{"compound": "Mg4TiNb3N8", "space_group": "R-3m", "method": "DFT (r2SCAN)", "mean Bader charge on magnesium atoms [e]": 1.73, "mean Bader charge on titanium atoms [e]": 1.96, "mean Bader charge on niobium atoms [e]": 2.18, "mean Bader charge on nitrogen atoms [e]": -1.92}
{"compound": "tetragonal FeRu4Ir4", "space_group": "I4/mmm", "method": "DFT (r2SCAN)", "optical dielectric constant (real part, 633 nm)": -25, "imaginary part of the dielectric function at 633 nm": 46}
{"compound": "Ac4AuS7", "space_group": "C2/m", "method": "r2SCAN+rVV10", "average atomic basin volume of gold from Bader analysis [Å³]": 25.0, "average atomic basin volume of actinium from Bader analysis [Å³]": 24.4, "average atomic basin volume of sulfur from Bader analysis [Å³]": 28.9}
{"compound": "monoclinic Fr2Zn2Se3", "space_group": "C2/m", "method": "r2SCAN+rVV10", "electric field gradient Vzz at Fr [×10²¹ V/m²]": -23.1, "Fr-site field-gradient asymmetry parameter": 0.52, "electric field gradient Vzz at Zn [×10²¹ V/m²]": 1.38, "Zn-site field-gradient asymmetry parameter": 0.68, "magnitude of the Zn quadrupole coupling constant [MHz]": 4.06, "position of the highest-frequency peak in the zinc NQR spectrum [MHz]": 1.13}